Calculated properties

We ran PBEsol on lithium hexafluorotitanate [P-31m, trigonal] and found that its calculated bandgap is 4.75 eV.

When Cu<sub>2</sub>In<sub>2</sub>SO<sub>3</sub> [Cm, monoclinic] is calculated with SevenNet-0 (machine-learned potential), the formation enthalpy is -0.92 eV atom⁻¹.